DFT results

According to DFT (r2SCAN), AuTi2As3 (#115) has a density of states within about 0.2 eV of the Fermi level of 0.497 states/eV per atom.
According to optB88-vdW, BaRh2GaAs (#107) (-0.5% biaxial strain in the (100) plane) has a density of states within about 0.2 eV of the Fermi level of 0.322 states/eV per atom, an energy relative to the unstrained cell of 0.383 meV/atom and a mean in-plane stress, positive in tension of -0.553 GPa.
According to hybrid DFT (HSE06), Sr4ZnIn (#123) (-2.4% uniaxial strain along [001]) has a density of states within about 0.2 eV of the Fermi level of 0.654 states/eV per atom, an energy relative to the unstrained cell of 1.405 meV/atom and a uniaxial stress, positive in tension of -0.498 GPa.
According to mBEEF, TiAu4 (#87) (+2.4% biaxial strain in the (110) plane, other dimensions held) (remark: doubtful: the average over energy may be far from the value at the Fermi level itself, and can even change the other way) has a density of states within about 0.2 eV of the Fermi level of 0.602 states/eV per atom.
According to DFT (r2SCAN), Sn2PbSi (P-6m2) (-3% uniaxial strain along [0001]) (remark: doubtful) has a density of states within about 0.2 eV of the Fermi level of 0.161 states/eV per atom.
At the r2SCAN+SOC level, W2IrNi (Pmm2) (-1.5% uniaxial strain along [100]) shows a density of states within about 0.2 eV of the Fermi level of 0.624 states/eV per atom, a mean Fermi velocity of 4.216 10⁵ m/s, an energy relative to the unstrained cell of 5.047 meV/atom and a uniaxial stress, positive in tension of -7.755 GPa.
At the DFT-LDA level, TaWSSe3 (P3m1) shows a density of states within about 0.2 eV of the Fermi level of 0.462 states/eV per atom.
According to HISS, HgNi (#221) (-2.25% biaxial strain in the (001) plane) has a density of states within about 0.2 eV of the Fermi level of 0.363 states/eV per atom, a mean Fermi velocity of 9.345 10⁵ m/s, an energy relative to the unstrained cell of -0.300 meV/atom and a mean in-plane stress, positive in tension of -0.572 GPa.
According to hybrid DFT (HSE06), Pd4Au (#71) (+1.5% biaxial strain in the (010) plane, other dimensions held) has a density of states within about 0.2 eV of the Fermi level of 0.951 states/eV per atom.
At the DFT (r2SCAN) level, La2Al2Se (R-3m) shows a density of states within about 0.2 eV of the Fermi level of 0.418 states/eV per atom, a Drude plasma energy (mean over directions) of 2.631 eV, a Drude plasma energy (in the basal plane) of 2.616 eV, a Drude plasma energy (along c) of 2.659 eV, a resistivity times mean free path, ρλ (mean over directions) of 30.14 10⁻¹⁶ Ω m² and a resistivity times mean free path, ρλ (in the basal plane) of 29.81 10⁻¹⁶ Ω m².
At the optB86b-vdW level, Si3C (#12) shows a density of states within about 0.2 eV of the Fermi level of 0.257 states/eV per atom.
According to vdW-DF2, TiTaCu (P4/nmm) has a density of states within about 0.2 eV of the Fermi level of 1.012 states/eV per atom.
According to DFT (r2SCAN), BaIr2BAs (#107) has a density of states within about 0.2 eV of the Fermi level of 0.273 states/eV per atom, a Drude plasma energy (mean over directions) of 2.586 eV, a Drude plasma energy (in the basal plane) of 2.529 eV, a Drude plasma energy (along c) of 2.696 eV, a resistivity times mean free path, ρλ (mean over directions) of 32.92 10⁻¹⁶ Ω m² and a resistivity times mean free path, ρλ (in the basal plane) of 34.76 10⁻¹⁶ Ω m².
According to hybrid DFT (HSE06), YLa (P-3m1) (remark: doubtful) has a density of states within about 0.2 eV of the Fermi level of 1.373 states/eV per atom and a mean Fermi velocity of 2.570 10⁵ m/s.
According to LDA+SOC, BaAg2Si2 (#139) (on the lattice of BaAg2Ge2) has a density of states within about 0.2 eV of the Fermi level of 0.375 states/eV per atom.
At the BEEF-vdW level, RuPt3 (Pmmm) (on the lattice of RuIr3) shows a density of states within about 0.2 eV of the Fermi level of 1.318 states/eV per atom.
According to sX-LDA, TiNbMo6 (#38) has a density of states within about 0.2 eV of the Fermi level of 0.515 states/eV per atom.
At the r2SCAN+SOC level, TiNb3C2N2 (#123) shows a density of states within about 0.2 eV of the Fermi level of 0.372 states/eV per atom.
According to r2SCAN-L, In2SiS (#166) has a density of states within about 0.2 eV of the Fermi level of 0.417 states/eV per atom and a mean Fermi velocity of 7.475 10⁵ m/s.
According to HSE03, Y3AuAl3Ge2 (#189) has a density of states within about 0.2 eV of the Fermi level of 0.409 states/eV per atom.
At the PBEsol+U level, CdCu3O4 (R3m) shows a density of states within about 0.2 eV of the Fermi level of 0.866 states/eV per atom.
At the LAK level, BaIrRhC2 (#119) (on the lattice of BaIrRhB2) shows a density of states within about 0.2 eV of the Fermi level of 0.235 states/eV per atom.
According to DFT (PBEsol), KZn4Sb3 (#123) has a density of states within about 0.2 eV of the Fermi level of 0.120 states/eV per atom, a shear modulus (Hill average) of 6.32 GPa, a Young's modulus (Hill average) of 17.65 GPa, an elastic constant C11 of 49.32 GPa, an elastic constant C12 of 24.34 GPa and an elastic constant C13 of 19.16 GPa.
At the DFT (r2SCAN) level, C15 NbCr2 (Fd-3m) (-1.2% uniaxial strain along [110]) shows a density of states within about 0.2 eV of the Fermi level of 0.992 states/eV per atom, an energy relative to the unstrained cell of 1.121 meV/atom and a uniaxial stress, positive in tension of -2.256 GPa.
According to DFT (r2SCAN), Mo2IrRh (#123) (+0.8% biaxial strain in the (001) plane) has a density of states within about 0.2 eV of the Fermi level of 0.488 states/eV per atom, a mean Fermi velocity of 7.242 10⁵ m/s, an energy relative to the unstrained cell of 2.950 meV/atom and a mean in-plane stress, positive in tension of 4.260 GPa.
According to hybrid DFT (HSE06), BaLaPd2Ga2 (#164) has a density of states within about 0.2 eV of the Fermi level of 0.580 states/eV per atom.
According to rev-vdW-DF2, ZrAuIn2 (#123) has a density of states within about 0.2 eV of the Fermi level of 0.417 states/eV per atom and a mean Fermi velocity of 5.778 10⁵ m/s.
At the PBEsol+SOC level, Ba2IrZnO6 (#225) (-2% biaxial strain in the (001) plane) (remark: not the ground state) shows a density of states within about 0.2 eV of the Fermi level of 0.534 states/eV per atom, a largest spin moment on one atom of 0.699 μB and a largest orbital moment on one atom, in size of 0.059 μB.
At the DFT (r2SCAN) level, BSi2Bi (#122) shows a density of states within about 0.2 eV of the Fermi level of 0.121 states/eV per atom, a shear modulus (Hill average) of 60.44 GPa, a Young's modulus (Hill average) of 147.6 GPa, an elastic constant C11 of 156.3 GPa, an elastic constant C12 of 50.13 GPa and an elastic constant C13 of 60.64 GPa.
At the optB86b-vdW level, Ti6AgSn2 (#189) shows a density of states within about 0.2 eV of the Fermi level of 1.079 states/eV per atom.
According to rev-vdW-DF2, YTi3 (#63) has a density of states within about 0.2 eV of the Fermi level of 1.067 states/eV per atom.
At the DFT (r2SCAN) level, Sc2RuPt (#123) (+1% biaxial strain in the (100) plane) (remark: doubtful) shows a density of states within about 0.2 eV of the Fermi level of 0.223 states/eV per atom and a mean Fermi velocity of 5.585 10⁵ m/s.